Formula & Symmetry & Theory & Density [g/cm³] & Energy above competing phases [meV/atom] & Cohesive energy [eV/atom] & States at Fermi level [per eV per atom] \\
\hline
MnInSn & P4/nmm & PBE & 7.32 & 97 & 3.04 & 0.48 \\